Computed values

Hg2CuTi-type CoGeMn2, -2.25% biaxial strain in the (001) plane by LDA => calculated band gap E_g 0.00 eV
Hg3TeSe2 [Cmc21], -2% uniaxial strain along [001] by Hartree-Fock => calculated band gap E_g 5.72 eV
TaMoReSe6 [Cm], +2.25% shear strain between [001] and [010] by LAK => calculated band gap E_g 0.67 eV
AlAu6La2 [P-3m1], -0.8% uniaxial strain along [0001] by r2SCAN+rVV10+SOC => calculated band gap E_g 0.00 eV